With Boltzmann equation in the hybrid HSE06, we obtain for Cu3ScO6 (Cmmm, no. 65) a share of the lattice thermal conductivity that is tunnelling between modes in HSE06 at 300 K of 4.46 % and a mean width of the phonons, as a share of their frequency, in HSE06 at 300 K of 5.5 %.
Calculations on GeMo2O8 (P2/c, no. 13) with Boltzmann equation in the hybrid HSE06 yield a share of the lattice thermal conductivity that is tunnelling between modes in HSE06 at 300 K of 7.64 %, a ratio of the best direction's lattice thermal conductivity to the worst's at 300 K by the Boltzmann equation in HSE06 of 1.45, a lattice thermal conductivity in its worst direction at 300 K by the Boltzmann equation in HSE06 of 5.39 W/(m K), a mean width of the phonons, as a share of their frequency, in HSE06 at 300 K of 1.8 % and a mean lattice thermal conductivity at 300 K by the Boltzmann equation in HSE06 of 6.46 W/(m K).
Calculations on Mg3WN4 (Pmn21) with Boltzmann equation in the hybrid HSE06 yield a share of the lattice thermal conductivity that is tunnelling between modes in HSE06 at 300 K of 0.67 %, a ratio of the best direction's lattice thermal conductivity to the worst's at 300 K by the Boltzmann equation in HSE06 of 1.29, a lattice thermal conductivity in its worst direction at 300 K by the Boltzmann equation in HSE06 of 30.37 W/(m K), a mean width of the phonons, as a share of their frequency, in HSE06 at 300 K of 0.7 % and a mean lattice thermal conductivity at 300 K by the Boltzmann equation in HSE06 of 35.53 W/(m K).
Calculations on Ga4SnO8 (C2/m, no. 12) with Boltzmann equation in the hybrid HSE06 yield a share of the lattice thermal conductivity that is tunnelling between modes in HSE06 at 300 K of 2.73 %, a ratio of the best direction's lattice thermal conductivity to the worst's at 300 K by the Boltzmann equation in HSE06 of 2.35, a lattice thermal conductivity in its worst direction at 300 K by the Boltzmann equation in HSE06 of 8.25 W/(m K), a mean width of the phonons, as a share of their frequency, in HSE06 at 300 K of 1.4 % and a mean lattice thermal conductivity at 300 K by the Boltzmann equation in HSE06 of 13.14 W/(m K).
Calculations on NiV2Te2O10 (P-1, no. 2) with Boltzmann equation in the hybrid HSE06 yield a share of the lattice thermal conductivity that is tunnelling between modes in HSE06 at 300 K of 14.46 % and a mean width of the phonons, as a share of their frequency, in HSE06 at 300 K of 2.8 %.
With Boltzmann equation in the hybrid HSE06, we obtain for LiLaTiO4 (P4/nmm, no. 129) a share of the lattice thermal conductivity that is tunnelling between modes in HSE06 at 300 K of 12.31 %, a ratio of the best direction's lattice thermal conductivity to the worst's at 300 K by the Boltzmann equation in HSE06 of 1.64, a lattice thermal conductivity in its worst direction at 300 K by the Boltzmann equation in HSE06 of 4.21 W/(m K), a mean width of the phonons, as a share of their frequency, in HSE06 at 300 K of 2.8 % and a mean lattice thermal conductivity at 300 K by the Boltzmann equation in HSE06 of 6.02 W/(m K).
With Boltzmann equation in the hybrid HSE06, we obtain for indium metaphosphate (Cc, no. 9) a share of the lattice thermal conductivity that is tunnelling between modes in HSE06 at 300 K of 35.1 %, a ratio of the best direction's lattice thermal conductivity to the worst's at 300 K by the Boltzmann equation in HSE06 of 1.29, a lattice thermal conductivity in its worst direction at 300 K by the Boltzmann equation in HSE06 of 1.20 W/(m K), a mean width of the phonons, as a share of their frequency, in HSE06 at 300 K of 4.4 % and a mean lattice thermal conductivity at 300 K by the Boltzmann equation in HSE06 of 1.34 W/(m K).
With Boltzmann equation in the hybrid HSE06, we obtain for Sr3(BO3)As (P63/mmc, no. 194) a share of the lattice thermal conductivity that is tunnelling between modes in HSE06 at 300 K of 6.49 %, a ratio of the best direction's lattice thermal conductivity to the worst's at 300 K by the Boltzmann equation in HSE06 of 1.16, a lattice thermal conductivity in its worst direction at 300 K by the Boltzmann equation in HSE06 of 2.26 W/(m K), a mean width of the phonons, as a share of their frequency, in HSE06 at 300 K of 2.4 % and a mean lattice thermal conductivity at 300 K by the Boltzmann equation in HSE06 of 2.50 W/(m K).
With Boltzmann equation in the hybrid HSE06, we obtain for ZnSO4 (Cmcm) a share of the lattice thermal conductivity that is tunnelling between modes in HSE06 at 300 K of 19.2 %, a ratio of the best direction's lattice thermal conductivity to the worst's at 300 K by the Boltzmann equation in HSE06 of 1.39, a lattice thermal conductivity in its worst direction at 300 K by the Boltzmann equation in HSE06 of 1.57 W/(m K), a mean width of the phonons, as a share of their frequency, in HSE06 at 300 K of 6.2 % and a mean lattice thermal conductivity at 300 K by the Boltzmann equation in HSE06 of 1.85 W/(m K).
With Boltzmann equation in the hybrid HSE06, we obtain for MgZr(BO3)2 (R-3) a share of the lattice thermal conductivity that is tunnelling between modes in HSE06 at 300 K of 3.46 %, a ratio of the best direction's lattice thermal conductivity to the worst's at 300 K by the Boltzmann equation in HSE06 of 1.36, a lattice thermal conductivity in its worst direction at 300 K by the Boltzmann equation in HSE06 of 7.02 W/(m K), a mean width of the phonons, as a share of their frequency, in HSE06 at 300 K of 1.3 % and a mean lattice thermal conductivity at 300 K by the Boltzmann equation in HSE06 of 8.72 W/(m K).
With Boltzmann equation in the hybrid HSE06, we obtain for BaCu2O2 (I41/amd, no. 141) a share of the lattice thermal conductivity that is tunnelling between modes in HSE06 at 300 K of 13.1 %, a ratio of the best direction's lattice thermal conductivity to the worst's at 300 K by the Boltzmann equation in HSE06 of 1.54, a lattice thermal conductivity in its worst direction at 300 K by the Boltzmann equation in HSE06 of 1.81 W/(m K), a mean width of the phonons, as a share of their frequency, in HSE06 at 300 K of 5.0 % and a mean lattice thermal conductivity at 300 K by the Boltzmann equation in HSE06 of 2.46 W/(m K).